First-principles data

1. Hf2AlB6 (P6/mmm): r²SCAN closest B–B contact distance 1.77 Å, nearest-neighbour bond length d(Al–B) 2.46 Å, nearest-neighbour bond length d(Hf–B) 2.48 Å
2. Ba₃(BO₃)₂ (Pnnm): r²SCAN nearest-neighbour bond length d(B–O) 1.38 Å, nearest-neighbour bond length d(Ba–O) 2.62 Å